A Te_S center (4-fold site) in RuCo8S8 (space group I4/mmm, No. 139) (1-in-16 replacement) was studied in DFT-r2SCAN, where its ΔE_sub equals 1.6 eV. An Au_Pd center in La2Pd2Pb (space group P4/mbm, No. 127) (1-in-12 replacement) was studied in DFT-HSE06, where its ΔE_sub equals 0.3 eV. Within DFT-PBEsol, Ga substituting for Ti in TiCu2Al (space group Fm-3m) (1 in 8) is found to have a ΔE_sub of 1.1 eV. Within optB88-vdW, a Sn_As center in Ti2As (space group Pnma, No. 62) (1-in-8 replacement) (remark: doubtful: it includes the strain energy of another functional's geometry) is found to have a ΔE_sub of 2.1 eV. An Ag_Zn center in Mg5Zn (space group Pmmm, No. 47) (1-in-12 replacement) was studied in DFT-PBEsol, where its ΔE_sub equals -0.4 eV. A Sn_Ge center in GeCu2O4 (space group C2/c, No. 15) (1-in-4 replacement) was studied in r2SCAN+rVV10 (remark: doubtful: it includes the strain energy of another functional's geometry), where its ΔE_sub equals 0.7 eV. Se substituting for P in KMoPO5Cl (space group P4/nmm) (1 in 4) was studied in mBEEF (remark: doubtful: it includes the strain energy of another functional's geometry), where its ΔE_sub equals 6.1 eV. A Bi_Ge center (next to 2 Ge and 2 Si) in Sn2SiGe3 (space group Pmm2, No. 25) (1-in-12 replacement) was studied in MACE-MPA-0 (machine-learned potential), where its ΔE_sub equals 0.7 eV. Within DFT-HSE06, Ag substituting for Sn (site 1 of 2) in BaSrSn2Se4 (space group P2/m) (1 in 8) (remark: doubtful: it includes the strain energy of another functional's geometry) is found to have a ΔE_sub of 1.0 eV. An As_N center (site 1 of 4) in Sr2TaN3 (space group C2/c, No. 15) (1-in-12 replacement) was studied in DFT (LDA) (remark: doubtful: it includes the strain energy of another functional's geometry), where its ΔE_sub equals 2.2 eV. Within rVV10, a Cd_Ta center (site 2 of 2) in 4Hb-TaS2 (space group P63/mmc, No. 194) (1-in-12 replacement) is found to have a ΔE_sub of 3.5 eV. Ag substituting for Mn in MnFe3Co3Pt (space group P4mm) (1 in 4) was studied in DFT-r2SCAN (remark: not the ground state; doubtful: it includes the strain energy of another functional's geometry), where its ΔE_sub equals 1.4 eV. Within PET-MAD-S 1.6 (machine-learned potential), a Sr_Ca center (next to 3 Ir and 10 Sn) in Ca2RuIrSn4 (space group Amm2, No. 38) (1-in-8 replacement) is found to have a ΔE_sub of 0.2 eV. Within r2SCAN+rVV10, Fe substituting for Cu in NiCu2Sn4 (space group R-3m) (1 in 8) (remark: doubtful: it includes the strain energy of another functional's geometry) is found to have a ΔE_sub of 0.3 eV. Within DFT-r2SCAN, a Sn_Ti center (site 3 of 3) in Cr2Ti3CN4 (space group R3m, No. 160) (1-in-12 replacement) is found to have a ΔE_sub of 6.4 eV. Within optB86b-vdW, an As_Se center in a sheet of Th2S2SeH2 (1-in-4 replacement) (remark: doubtful: it includes the strain energy of another functional's geometry) is found to have a ΔE_sub of 2.6 eV. Within WC, a Zn_Na center in NaBGeO4 (space group I-4, No. 82) (1-in-8 replacement) (remark: doubtful: it includes the strain energy of another functional's geometry) is found to have a ΔE_sub of 3.4 eV. Within DFT-HSE06, a Pd_Co center in Co2ZrSi2 (space group I4/mmm, No. 139) (1-in-10 replacement) is found to have a ΔE_sub of -0.2 eV. A Pb_Sn center (6-fold site) in Ir2PdSn4 (space group R-3m, No. 166) (1-in-16 replacement) was studied in r2SCAN+rVV10, where its ΔE_sub equals 0.5 eV. Cl substituting for N (next to 2 Hf, 1 Nb and 3 Zr) in HfZr2NbN4 (space group P2/m) (1 in 16) was studied in DFT-r2SCAN (remark: doubtful: two programs disagree under PBEsol), where its ΔE_sub equals 4.3 eV. Zn substituting for Pt (site 1 of 3) in Ba2Pt4Ga3Sb (space group C222) (1 in 12) was studied in DFT-r2SCAN, where its ΔE_sub equals 1.2 eV. An Al_Ge center in GeSi5 (space group Pm, No. 6) (1-in-8 replacement) was studied in DFT-HSE06 (remark: doubtful), where its ΔE_sub equals 0.9 eV. A Cr_Ni center (site 2 of 2) in α-NiMoO4 (space group C2/m, No. 12) (1-in-4 replacement) was studied in DFT-HSE06 (remark: doubtful: it includes the strain energy of another functional's geometry), where its ΔE_sub equals -0.5 eV. Within DFT (LDA), a S_Se center in zincblende HgSe (space group F-43m, No. 216) (1-in-27 replacement) is found to have a ΔE_sub of -0.1 eV. Within PET-OMat-S (machine-learned potential), a Hf_Ta center in TiTaMo2 (space group P4/mmm, No. 123) (1-in-8 replacement) is found to have a ΔE_sub of 0.5 eV. A S_O center in Ca4OCl6 (space group P63mc, No. 186) (1-in-4 replacement) was studied in DFT-PBEsol, where its ΔE_sub equals 3.3 eV. Within DFT (LDA), a Ni_Pt center in Ra2ScPtO6 (space group Fm-3m, No. 225) (1-in-4 replacement) (remark: doubtful: it includes the strain energy of another functional's geometry) is found to have a ΔE_sub of 1.2 eV. A Sb_Sn center (site 1 of 2) in SnSiGe2 (space group Pmc21, No. 26) (1-in-8 replacement) was studied in optB88-vdW (remark: doubtful: it includes the strain energy of another functional's geometry), where its ΔE_sub equals 0.4 eV. Within r2SCAN+D3(BJ)-ATM, an As_N center in Al2NP (space group Pmc21, No. 26) (1-in-16 replacement) is found to have a ΔE_sub of 2.4 eV. Within DFT-PBEsol, an In_Tl center (site 2 of 2) in AuTlSb (space group Pna21, No. 33) (1-in-8 replacement) is found to have a ΔE_sub of -0.1 eV. Within DFT (LDA), a Zn_Ga center in LaPt4CuGa2 (space group R-3m, No. 166) (1-in-8 replacement) (remark: doubtful: it includes the strain energy of another functional's geometry) is found to have a ΔE_sub of 0.6 eV. Within DFT-r2SCAN, Ni substituting for Pt in MgTiIrPt (space group I-4m2) (1 in 8) is found to have a ΔE_sub of 1.3 eV.